First-principles data

r²SCAN+D3(BJ)-ATM gives Ca4N2HCl in R-3m, #166 (remark: without LO-TO splitting) an ω_max(Γ) of 853 cm⁻¹.
PET-MAD-S 1.6 (machine-learned potential) predicts that half-Heusler TaIrGe has a Hill-averaged shear modulus G_H of 79.01 GPa, a Young's modulus E in the Hill approximation of 208.2 GPa, an elastic modulus C11 of 265.6 GPa, an elastic modulus C12 of 153.1 GPa, an elastic modulus C44 of 99.20 GPa and a Poisson's ratio (Voigt–Reuss–Hill average) of 0.318.
PET-OMat-S+D3(BJ) (machine-learned potential) predicts that In3Ga2P3Sb2 in R3m, #160 (uniaxial strain ε = +3% along [1-100]) has an average volume per atom of 27.0 Å^3/atom.
PET-MAD-S 1.6 (machine-learned potential) gives MgGeN2 in R3m, #160 (uniaxial strain ε = -0.5% along [0001]) a lowest optical-branch frequency at the BZ center (negative for an imaginary mode) of 172.3 cm⁻¹, a lattice thermal conductivity at room temperature, averaged over x, y and z of 54.47 W m-1 K-1, a lattice thermal conductivity perpendicular to the c axis at room temperature of 59.45 W m-1 K-1, a c-axis κ_lat at room temperature of 44.50 W m-1 K-1 and an average κ_L at room temperature (isotopically pure) of 62.02 W m-1 K-1.